DFT results

B3LYP gives ramsdellite-type titanium dioxide a static dielectric constant of 58. As measured, TiO2 (tetragonal) has a static permittivity of 100 (at 1 MHz).
rev-vdW-DF2 predicts that Tl2CaTe2 in R-3m has a theoretical energy band gap of 0.6 eV.
r2SCAN predicts that AsCd2InMg2Se4 (11-23) in R3m, no. 160 has a surface energy per unit area of 0.6 J m-2.
HSE06 gives CdCe2N2Se2 in P4_2/nmc, no. 137 a cell volume per atom of 21 Å^3/atom.